Within r2SCAN, InAlN2 (space group P3m1) (under 5 GPa) is found to have a volume of 12.6 Å3/atom.